Simulation summary

BEEF-vdW predicts that the Sb$_{Ga}$ defect in Ta$_2$GaC MAX phase in P6$_3$/mmc (1 in 8) (remark: doubtful: it includes the strain energy of another functional's geometry) has a substitution energy of 1.15 eV.
DFT-r2SCAN predicts that a (311)-oriented Ti$_3$Sb surface in Pm$\bar{3}$m (12.4 Å film) has a work function of 3.72 eV.
DFT-PBEsol gives the (010) surface of Fe2C in Pbcm (4.9 Å film) a net magnetic moment of 1.04 μB per atom.
DFT-r2SCAN predicts that the (100) surface of NiAlNO in P4/nmm (5.3 Å film) has a net magnetic moment of 0.17 μB per atom.
DFT-PBEsol predicts that the (110) surface of Pd3Se in Cmcm (9.1 Å film) has a density of states within about 0.2 eV of the Fermi level of 0.683 states/eV per atom.
r²SCAN+SOC gives a (110)-oriented Mg$_4$IrCu surface in P4/mmm (9.1 Å film) a density of states within about 0.2 eV of the Fermi level of 0.455 states/eV per atom.
DFT-r2SCAN predicts that a (100)-oriented RuIr$_4$ surface in I4/m (12.1 Å film) has a surface energy of 3.55 J/m².
DFT-HSE06 gives the Fe$_{Ti}$ defect in CaTi$_2$O$_4$ in Cmcm (1 in 12) (remark: doubtful: the cell isn't fully relaxed) a density of states within about 0.4 eV of the Fermi level of 0.008 states/eV per atom, a net spin moment of the cell of 4 μB and a largest spin moment on one atom of 3.496 μB.
TM gives Ni substituting for Mn (site 1 of 2) in Mn in P63/mmc (4.17% Ni) (remark: doubtful: the average over energy may be far from the value at the Fermi level itself, and can even change the other way) a density of states within about 0.4 eV of the Fermi level of 1.352 states/eV per atom.
r²SCAN+SOC gives Sr$_2$Pd$_3$P$_3$ in Immm a density of states within about 0.4 eV of the Fermi level of 0.338 states/eV per atom.
EV93 gives As substituting for O (4-fold site) in MgVO3 in Cmcm (1 in 18) a net spin moment of the cell of 4.992 μB and a largest spin moment on one atom of 1.009 μB.
DFT-r2SCAN gives Ti$_5$Zn$_4$Ga in P4/mmm a lattice constant a of 2.818 Å, a lattice constant c of 19.16 Å, a density of 6.224 g/cm³, a mean distance to the nearest neighbour of 2.760 Å and a mean distance from Ga to its 12 nearest neighbours of 2.784 Å.